Computed values

When GeRu2O5 (P2_1/c, No. 14) is calculated with DFT-r2SCAN, the mass density is 7.14 g/cc, the ΔE vs. competing phases is 84 meV/atom and the E_coh is 5.10 eV atom⁻¹.
We ran DFT-r2SCAN on Ca3Sb (Pnma, No. 62) and found that its mass density is 2.86 g/cc, its ΔE vs. competing phases is 85 meV/atom, its E_coh is 2.91 eV atom⁻¹ and its total density of states (TDOS) at EF is 0.38 per eV per atom.
We ran r²SCAN+rVV10 on CuMnVSe4 (I222, No. 23) and found that its cell volume per atom is 24 Å³ per atom.
We ran DFT-HSE06 on YBiFeMoO7 (Cc, No. 9) and found that its mean altermagnetic spin-splitting energy calculated with the HSE06 hybrid functional is 0.254 eV.
We ran DFT-HSE06 on BaCa4Te5 (I4/mmm, No. 139) and found that its computed E_gap is 2.1 eV.
When RbAcTe2 (Fm-3m) is calculated with DFT-HSE06, the computed minimum direct band gap is 1.51 eV.
When CaB2H8 (C222, No. 21) is calculated with DFT-r2SCAN, the mass density is 1.32 g/cc, the ΔE vs. competing phases is 242 meV/atom and the E_coh is 3.17 eV atom⁻¹. As measured, CaB2H8 (phase not stated) has a density of 1.069 g/cm³.
When Lu8Cu4Mn3FeO20 (Pm, No. 6) is calculated with r²SCAN+U, the mass density is 7.71 g/cc and the ΔE vs. competing phases is 21 meV/atom.